Calculated properties

According to r²SCAN+rVV10, F-43m InSb(110) on Pnna GeAsSe(001) has a work of separation (WoS) of 0.18 J/m², a shortest distance across the interface of 3.45 Å and a dipole-induced potential shift at the interface of -0.06 eV.